Calculations on the (001) face of LiGeTaO5 (C2/c) (half a layer of LiGeO termination above O) with r²SCAN yield a change in distance of the outermost Li atoms from the slab midplane on relaxation of -0.33 Å, a change in distance of the outermost O atoms from the slab midplane on relaxation of -0.23 Å and a change in distance of the outermost Ge atoms from the slab midplane on relaxation of -0.86 Å.
With r²SCAN, we obtain for the (211) surface of Au (Im-3m) (ending in half a plane of Au over Au) a change in distance of the outermost Au atoms from the slab midplane on relaxation of -0.42 Å.
With r²SCAN, we obtain for the (01-15) face of Sr3Cr2O8 (R-3m) (O termination above 2 O) a change in distance of the outermost O atoms from the slab midplane on relaxation of -0.07 Å.
Calculations on the (001) face of SrPd2Ge2 (I4/mmm) (half a layer of Sr termination above Ge) with r²SCAN yield a change in distance of the outermost Sr atoms from the slab midplane on relaxation of -0.28 Å.
With r²SCAN, we obtain for the (001) face of Ba3Zn4Si2 (C2/m) (Zn termination above Ba) a change in distance of the outermost Zn atoms from the slab midplane on relaxation of -0.32 Å.
With r²SCAN, we obtain for the (01-15) face of K2SrCr2O8 (R-3m) (O termination above 2 O) a change in distance of the outermost O atoms from the slab midplane on relaxation of 0.05 Å.
Calculations on the (001) face of ZrPdSb (Pnma) (Pd termination above Sb) with r²SCAN yield a change in distance of the outermost Pd atoms from the slab midplane on relaxation of -0.18 Å.
Calculations on the (100) face of SrPtIn2 (Cmcm) (SrPtIn2 termination above SrPtIn2) with r²SCAN yield a change in distance of the outermost Sr atoms from the slab midplane on relaxation of -0.05 Å, a change in distance of the outermost Pt atoms from the slab midplane on relaxation of -0.21 Å and a change in distance of the outermost In atoms from the slab midplane on relaxation of 0.04 Å.
Calculations on the (100) face of cubic Laves phase lanthanum dialuminide (half a layer of Al termination above La) with r²SCAN yield a change in distance of the outermost Al atoms from the slab midplane on relaxation of -0.31 Å.
With r²SCAN, we obtain for the (100) face of CaScO(AsO4) (C2/c) (O termination above O and CaScOAs) a change in distance of the outermost O atoms from the slab midplane on relaxation of -0.02 Å.
With r²SCAN, we obtain for the (10-1) face of Ca2MgMoO6 (P21/c) (O termination above O and O) a change in distance of the outermost O atoms from the slab midplane on relaxation of -0.20 Å.
Calculations on the (210) face of B20 rhodium monosilicide (Si termination above Si) with r²SCAN yield a change in distance of the outermost Si atoms from the slab midplane on relaxation of -0.29 Å.
With r²SCAN, we obtain for the (111) surface of Pr3Tl5 (Cmcm) (ending in Tl over Tl and Pr) a change in distance of the outermost Tl atoms from the slab midplane on relaxation of -0.18 Å.
Calculations on the (103) face of Sr8Bi4OF2 (I4/mmm) (half a layer of SrO termination above Sr) with r2SCAN+rVV10 yield a change in distance of the outermost Sr atoms from the slab midplane on relaxation of 0.06 Å and a change in distance of the outermost O atoms from the slab midplane on relaxation of -0.26 Å.
With r2SCAN+rVV10, we obtain for the (01-18) face of Sn3Se4 (R-3m) (half a layer of SnSe2 termination above Se) a change in distance of the outermost Sn atoms from the slab midplane on relaxation of 0.06 Å.
With r²SCAN, we obtain for the (10-10) face of Sc3As2Te (P63/mmc) (0.5 Te (out of ScTe) termination above Sc (out of ScAs), As (out of ScAs), ScTe0.5 (out of ScTe) and ScAs) a change in distance of the outermost Te atoms from the slab midplane on relaxation of 0.05 Å.
Calculations on the (101) face of DyScSb (P4/nmm) (Sb termination above Sc) with r2SCAN+rVV10 yield a change in distance of the outermost Sb atoms from the slab midplane on relaxation of -0.13 Å.
Calculations on the (001) face of LuZn2 (Imma) (2 Zn termination above Lu) with r²SCAN yield a change in distance of the outermost Zn atoms from the slab midplane on relaxation of -0.08 Å.
With r²SCAN, we obtain for the (021) face of HfGe2 (hafnium digermanide) (Cmcm) (Ge termination above Ge and Hf) a change in distance of the outermost Ge atoms from the slab midplane on relaxation of -0.05 Å.
Calculations on the (100) face of A15 V3Pd (Pm-3n) (half a layer of V termination above V2Pd) with r²SCAN yield a change in distance of the outermost V atoms from the slab midplane on relaxation of -0.23 Å.
With r2SCAN+rVV10, we obtain for the (101) face of YAsTe (Pnma) (YTe termination above Te) a change in distance of the outermost Y atoms from the slab midplane on relaxation of -0.36 Å and a change in distance of the outermost Te atoms from the slab midplane on relaxation of 0.14 Å.
With r²SCAN, we obtain for the (01-15) face of AuCrS2 (R-3m) (half a layer of Au termination above S) a change in distance of the outermost Au atoms from the slab midplane on relaxation of -1.23 Å.
Calculations on the (10-10) surface of InAl11O17 (P63/mmc) (ending in In (out of InAl6O3) over half a plane of O, Al6O3 (out of InAl6O3) and 2 O) with r²SCAN yield a change in distance of the outermost In atoms from the slab midplane on relaxation of 0.25 Å.
Calculations on the (100) face of YNiBC (P4/nmm) (YNiBC termination above YNiBC) with r²SCAN yield a change in distance of the outermost Y atoms from the slab midplane on relaxation of -0.11 Å, a change in distance of the outermost Ni atoms from the slab midplane on relaxation of -0.19 Å, a change in distance of the outermost B atoms from the slab midplane on relaxation of -0.13 Å and a change in distance of the outermost C atoms from the slab midplane on relaxation of -0.04 Å.